| crystal | symmetry | case | theory | remark | result |
|---|---|---|---|---|---|
| non-crystalline InGaZnO4 formed by cooling at 270 kelvin per picosecond | - | O atom (bonded to 2 In and 2 Zn at 1.90 to 2.38 Å), no defects, quench #1 | r²SCAN with semicore states | such values missed their lab check; a learned potential made the glass | C_Q(¹⁷O) 3.26 MHz |
| NiAl (nickel monoaluminide) | Pm-3m, No. 221 | step edge parallel to [1-11] between (110) terraces, one atomic layer in height, derived from (6 5 -1) without reconstruction, steps separated by terraces of width 12.9 Å | RPBE on rescaled PBEsol geometries | such dipoles came out smaller than the few measured ones | dipole moment per step-edge period μ_step (positive for a work function decrease) 0.179 D |
| amorphous 1:4:1 indium-gallium-zinc oxide | - | In atom (bonded to 4 O; to 5 O without the defect; 2.72 Å from the defect) at an O vacancy (charge +2; the missing O was bonded to 1 In and 2 Ga; nearest metals Ga at 2.6 Å, In at 2.7 Å, Ga at 3.1 Å, Ga at 3.3 Å and Zn at 3.4 Å) | r²SCAN | not checked against measurements; a learned potential made the glass; includes a lasting rearrangement of the glass; without the cell's charged background, about 0.2 eV higher per unit of positive charge; with the core hole its sign may differ | initial-state In 1s core-level binding energy shift relative to the In average in the defect-free film 0.35 eV; initial-state chemical shift of the In 1s XPS binding energy from the same atom's defect-free value 0.16 eV |
| anatase polymorph of TiO2 doped substitutionally with 1 Sc (for Ti) and interstitially with 1 H per 8 formula units | - | lowest-energy configuration found, zero stress, space group Cm, ideal anatase axes with a ≤ b | PBEsol on r²SCAN+rVV10 geometries | not checked against measurements | average a-axis dynamical effective charge of oxygen -3.15 e; bb component of the Born effective charge tensor averaged over O sites -2.92 e; ⟨Z*_cc⟩ of O -2.70 e; average a-axis dynamical effective charge of hydrogen 0.74 e; bb component of the Born effective charge tensor averaged over H sites 0.39 e; ⟨Z*_cc⟩ of H 0.40 e |
| fluorine substituting for oxygen in amorphous indium gallium oxide with In:Ga = 1:2 | - | charge -1, as a fluoride ion, with two electrons trapped near it, with F bonded to Ga at 1.85 Å, In at 2.31 Å, In at 2.37 Å | r²SCAN | a learned potential made the glass; in a larger cell the conduction band may take its electrons | wavenumber of the highest harmonic normal mode of the defect in a frozen host 486 cm^-1; Bader effective charge of that F -0.79 e |
| HfHCl adsorbed on HfN(100) exposing both Hf and N atoms | - | - | rev-vdW-DF2 | - | Bader net charge Q_ads -0.37 e; adsorbate-induced work function change, one adsorbate per 1.03 nm² 0.34 eV; highest harmonic wavenumber of the adsorbate 1327 cm^-1 |
| amorphous In-Ga-Zn oxide (In:Ga:Zn = 1:2:1) | - | H atom (of a hydroxyl; nearest O at 0.966 and 2.55 Å; its O has Zn at 1.99 Å (which has 4 O), Zn at 2.02 Å (4 O), Zn at 2.14 Å (4 O)) at interstitial H (charge -1; as a hydroxyl; nearest metals Zn at 2.5 Å, Zn at 2.5 Å, Zn at 2.5 Å, Ga at 3.2 Å and Ga at 3.2 Å) | LAK on r²SCAN geometries | such values missed their lab check, which had only other elements; a learned potential made the glass; metals trap two of the electrons, and in HSE06 such forms are almost never as stable as charge +1; includes a lasting rearrangement of the glass | ²H quadrupole coupling constant C_Q 0.302 MHz; asymmetry parameter of the nuclear quadrupole interaction 0.01 |
| gas-phase ligand exchange Ir(acac)(CO)2 + AlI3 → IrI(CO)2 + Al(acac)I2 | - | acac: acetylacetonate | ωB97M-V//ωB97X-D3(BJ) | - | Eckart transmission coefficient for the highest-energy transition state at 100 °C 1; Eckart transmission coefficient for the highest-energy transition state at 200 °C 1; Eckart transmission coefficient for the highest-energy transition state at 300 °C 1; Eckart transmission coefficient for the highest-energy transition state at 400 °C 1 |
| gas-phase dissociative ionization e⁻ + iPr → C3H6⁺ + H + 2 e⁻ | - | parent molecule: isopropyl radical | PBE0-D3(BJ)//ωB97X-D3(BJ) | not checked against measurements | minimum energy thermochemically required for the reaction at 0 K 11.04 eV |
| wurtzite AlN with La on 16.7% of the cation sites | - | stress-free, one quasi-random Al40La8N48 cell, lowest unconstrained path found for polarization reversal in 48 formula units | r²SCAN+rVV10 | - | volume per cation at the transition state 24.09 Å^3; axial ratio c/a at the transition state 1.618; calculated band-gap energy (at the transition state) 2.6 eV |
| free-standing single layer of 1T-HfSe2 with one adsorbed antimony atom | - | - | r²SCAN+rVV10 | not checked against measurements | binding energy of the free neutral atom to the sheet (positive if bound) 0.53 eV |
| CuBi | Pmma, No. 51 | r2SCAN-optimized geometry with lattice parameters b < a < c | PBEsol + Boltzmann transport with a constant mean free path | the same calculation in r2SCAN missed its lab check; without dispersion, so weakly bound layers or chains may lie too far apart; so anisotropic that a polycrystal's value can lie far from the mean | effective carrier density derived from the magnitude of the averaged Hall coefficient at 295 K 9.81 ×10²² cm⁻³; Hall mobility per nm of mean free path at 295 K 0.331 cm² V⁻¹ s⁻¹ |
| the gas-phase dissociation ReOF5⁺ → ReOF4 + F⁺ | - | - | ωB97M-V//ωB97X-D3(BJ) | not checked against measurements | E_diss at 0 K 7.12 eV |
| amorphous In-Ga-Zn oxide (In:Ga:Zn = 1:3:6) | - | Ga atom (bonded to 4 O at 1.79 to 1.91 Å), defect-free, quenched sample 3 | LAK on r²SCAN geometries | such values missed their lab check; a learned potential made the glass | ⁷¹Ga quadrupole coupling C_Q (eQV_zz/h) -18.4 MHz |
| Cu(111) (clean surface) | - | reaction CF3C2H4SH → C3H4F3S* + H* (by C-H scission), 0.88 nm² surface unit cell | RPBE//r²SCAN+rVV10 | not checked against measurements | reaction energy to the adsorbed products relative to the separated reactants (annealed surface) 1.40 eV |
| a-Al2O3 (7.2 OH/nm²) | - | MoCl5 adsorbed on a full inhibitor layer of pyrrole (bound by pyrrole + OH* → C4H4N* + H2O; 2.7 per nm²), 1.11 nm² surface unit cell | transition-state theory on HSE06-D3(BJ)//r²SCAN+rVV10 | not checked against measurements; one patch of a glass that a learned potential made; the slab has a lower form; with estimated vibrations | Arrhenius activation energy of molecular desorption at 400 °C 1.62 eV; log10 of the molecular desorption rate constant in s⁻¹ at 250 °C 3.8; log10 of the molecular desorption rate constant in s⁻¹ at 400 °C 7.3; log10 of the molecular desorption rate constant in s⁻¹ at 550 °C 9.5 |